DFT results

crystal, symmetry, system, theory, remark, result
hydroxylated (-111) surface of monoclinic HfO2 with 2.3 terminal OH/nm² and 2.3 bridging OH/nm², -, "band of the antisymmetric C-H stretch of CH3 bonded to C (2 modes per cell) at the reacting site after the step O-H* + ZnEt2 → O-ZnEt* + C2H6, supercell cross-section 1.3 nm²", r2SCAN+rVV10, such values missed their lab check in r2SCAN+rVV10; the product may have lower forms, lowest harmonic frequency in the band 3032 cm⁻¹; upper end of the band's harmonic frequency range 3039 cm⁻¹
amorphous Ga-Zn oxide (Ga:Zn = 1:5), -, "O atom (bonded to 1 Ga and 2 Zn; 2.83 Å from the defect) at an O vacancy holding one H (charge +1; as H on metal; the missing O was bonded to 1 Ga and 3 Zn; nearest metals Zn at 1.5 Å, Zn at 2.1 Å, Zn at 2.1 Å, Ga at 2.4 Å and Zn at 3.4 Å)", HSE06 on r2SCAN geometries, such values missed their lab check; a learned potential made the glass, C_Q(¹⁷O) 4.10 MHz
orthorhombic PdSi, "Pnma, #62", "interstitial silicon, forcing a single Pd atom off its regular site", PBEsol + defect scattering theory, "not checked against measurements; less reliable, as a host atom has left its site", direction-averaged residual resistivity per atomic percent in the dilute limit 37.9 μΩ cm per at.%
Ru(0001) with no preadsorbed species, -, "band of the antisymmetric C-H stretch of CH3 bonded to N (2 modes per cell) at the reacting site before the step NMe2* + H* → HNMe2 (earlier: HNMe2 dissociates at a bond to H), supercell cross-section 1.0 nm²", r2SCAN+rVV10, not checked against measurements, infrared band strength per cell for out-of-plane polarisation 1.4 km/mol
"thermal ALD of NiSi2 on Si-terminated NiSi2(111) from Ni(CO)4, then SiH4", -, "doses: 10 Pa for 2 s then 100 Pa for 10 s, with 5 s purges", a mean-field microkinetic model on RPBE//rev-vdW-DF2 (worse than guessing on published processes), "this model missed its lab check; growth from the precursor alone may be false; the model has no sink for the precursor's carbon, so any that stays limits growth; saturation is unsure, as dense layers rebuild the surface; no growth of NiSi2; that may be false, as this functional puts deposition too far uphill", net Ni atom uptake per ALD cycle at 100 °C 0.00 atoms/nm²; net Si atom uptake per ALD cycle at 100 °C 0.00 atoms/nm²; net Ni atom uptake per ALD cycle at 200 °C 0.00 atoms/nm²; net Si atom uptake per ALD cycle at 200 °C 0.00 atoms/nm²; net Ni atom uptake per ALD cycle at 300 °C 0.00 atoms/nm²; net Si atom uptake per ALD cycle at 300 °C 0.00 atoms/nm²
gas-phase reaction TiCp(OMe)3 + H2 → TiH(OMe)3 + CpH, -, -, transition-state theory on ωB97M(2)//PBE0-D3(BJ), not checked against measurements, log10 of the pseudo-first-order rate constant in s⁻¹ at 100 Pa of co-reactant and 200 °C -18.7; log10 of the pseudo-first-order rate constant in s⁻¹ at 100 Pa of co-reactant and 300 °C -14.7; log10 of the pseudo-first-order rate constant in s⁻¹ at 100 Pa of co-reactant and 400 °C -11.9
"dried amorphous SiO2, with strained, exposed Si and 1.4 free OH per nm²", -, "surface Si atom (bonded to 3 O, and to F of the adsorbate; 1.5 Å below the adsorbate-free surface's top heavy atom) beside reacted BF3 (split into BF2 (on O) and F (on Si)), coverage 0.69 per nm²", PBEsol ΔSCF on r2SCAN+rVV10 geometries, "its lab check passed, but had no case like this; one small patch, and a learned potential made the glass; the surface is metastable, as it has a lower form; other products may be lower", Si 2p3/2 XPS binding energy referred to the vacuum level of the surface before adsorption and calibrated to a single measured peak 109.06 eV; ΔBE(Si 2p3/2) vs. the substrate peak 0.49 eV
"Si(100)-(2×1), with one F on each dimer atom", -, "surface Si atom (bonded to F and 3 Si, and to N of the adsorbate; 1.3 Å below the adsorbate-free surface's top heavy atom) beside intact adsorbed HNMe2, coverage 0.85 per nm²", HSE06 ΔSCF on r2SCAN+rVV10 geometries, -, Si 2p3/2 XPS binding energy referred to the vacuum level of the surface before adsorption and calibrated to a single measured peak 107.09 eV; ΔBE(Si 2p3/2) vs. the substrate peak 1.36 eV